{"compound": "Al₄GeO₈", "space_group": "#12", "method": "MACE-MPA-0 (machine-learned potential)", "E_form [eV per atom]": -2.9}
{"compound": "lithium thiogallate (LiGaS₂)", "system": "(112̄0) thin film, around 8 Å in thickness, indices relative to the ordered structure's axes, outermost S exchanged for Se", "method": "PBEsol", "VBM depth below vacuum [eV]": 6.0}